| compound | symmetry | case | theory | remark | result |
|---|---|---|---|---|---|
| hexagonal CSi | P6$_{3}$mc | Cu replacing Si at an edge-type threading dislocation with an a-type Burgers vector, polytype 4H, 1/3⟨11-20⟩(1$\bar{1}$00) slip system, ξ = [0001], minimum-energy core among those found, linear defect density of 1 per 10.1 Å | HSE06 on r²SCAN geometries | the same calculation in r2SCAN missed its lab check in Si; may not be converged with the cell's size; a better reconstructed core would probably bind less | defect–dislocation binding energy at E$_{F}$ = E$_{V}$ + 0.97 eV, positive for attraction 2.97 eV; defect–dislocation binding energy at E$_{F}$ = E$_{V}$ + 1.89 eV, positive for attraction 3.02 eV |
| InP | F-43m | Ni on In's site at the P core of the 30° Shockley partial, Burgers vector 1/6⟨112⟩, line along ⟨110⟩, glide plane (111), core structure: glide set, with its core atoms paired along the line, one defect per 16.7 Å of line | r2SCAN | this method missed its lab check in Si; includes the potential of a charged line, which depends on the cell | defect–dislocation binding energy at E$_{F}$ = E$_{V}$ + 0.49 eV, positive for attraction 0.49 eV; defect–dislocation binding energy at E$_{F}$ = E$_{V}$ + 0.99 eV, positive for attraction 0.49 eV |
| cubic Si | Fd$\bar{3}$m | 90° Shockley partial dislocation with an Mn interstitial, Burgers vector 1/6⟨112⟩, line along ⟨110⟩, glide plane (111), core structure: glide set, with the double-period reconstruction, one defect per 15.4 Å of line | HSE06 on r²SCAN geometries | the same calculation in r2SCAN missed its lab check | defect–dislocation binding energy for q = +1, positive for attraction 0.40 eV; defect–dislocation binding energy for q = +2, positive for attraction 0.43 eV; defect–dislocation binding energy for q = 0, positive for attraction 0.39 eV |
| cubic AsGa | F$\bar{4}$3m | Ga-site Ni at a perfect 60° dislocation with Ga core, Burgers vector 1/2⟨110⟩, line along ⟨110⟩, glide plane (111), core structure: glide set, with a 5/7 ring and a single period, one defect per 16.0 Å of line | r2SCAN | this method missed its lab check in Si | defect–dislocation binding energy for q = 0, positive for attraction 0.76 eV |